According to PBE, N substituting for O (next to 2 Nb and 1 Ta) in TaNbO5 [Pmn21] (1 in 20) has a total spin magnetic moment of the cell of 1.001 μB and a maximum spin magnetic moment on a single atom of 0.452 μB.
According to LDA, neutral Va_S (site 2 of 3) in TiSnS3Se [P3m1, trigonal] (24-atom cell) (remark: doubtful: the moment doesn't fit the electron count, so bands are partly filled on this k-mesh) has a total spin magnetic moment of the cell of 1.126 μB and a maximum spin magnetic moment on a single atom of 0.279 μB.
According to r2SCAN, neutral Va_Mg in ordered Mg0.5Zn0.5O [R3m, rhombohedral] (28-atom cell) has a total spin magnetic moment of the cell of 2 μB and a maximum spin magnetic moment on a single atom of 0.416 μB.
According to PBE, Sb_Ge in ordered MgGe0.5Si0.5O3 [R3, rhombohedral] (1 in 4) has a total spin magnetic moment of the cell of 1 μB and a maximum spin magnetic moment on a single atom of 0.246 μB.
According to revTPSS, neutral Li_i in Ti5SiN8 [I-4, tetragonal] (28-atom cell) (remark: doubtful) has a total spin magnetic moment of the cell of 0.185 μB and a maximum spin magnetic moment on a single atom of 0.023 μB.
According to vdW-DF-cx, neutral Va_Ge in beta-Ge3N4 (28-atom cell) has a total spin magnetic moment of the cell of 4 μB and a maximum spin magnetic moment on a single atom of 0.721 μB.
According to PBEsol, neutral Va_Ga (site 1 of 2) in ordered In0.5GaAl0.5O3 [R3, rhombohedral] (40-atom cell) has a total spin magnetic moment of the cell of 2.998 μB and a maximum spin magnetic moment on a single atom of 0.344 μB.
According to LDA, neutral In_i in ScInSi2O7 [C2, monoclinic] (33-atom cell) has a total spin magnetic moment of the cell of 0.999 μB and a maximum spin magnetic moment on a single atom of 0.264 μB.
At the r2SCAN+rVV10 level, C_N in Li2MnN2 [P-3m1, trigonal] (1 in 18) shows a total spin magnetic moment of the cell of 26 μB and a maximum spin magnetic moment on a single atom of 2.666 μB.
According to HSE06, Cl substituting for S in Mg4Se3S [Pm-3m] (1 in 4) (remark: doubtful) has a total spin magnetic moment of the cell of 0.000 μB and a maximum spin magnetic moment on a single atom of 0.000 μB.
At the HSE06 level, N_O (next to 1 Sb and 1 Ta) in K2TaSbO6 [P4/mmm, tetragonal] (8.33% N) shows a total spin magnetic moment of the cell of 1 μB and a maximum spin magnetic moment on a single atom of 0.621 μB.
According to LDA, Si substituting for P (site 1 of 2) in Al5P2As2Sb [Imm2] (1 in 6) (remark: doubtful) has a total spin magnetic moment of the cell of 0.437 μB and a maximum spin magnetic moment on a single atom of 0.099 μB.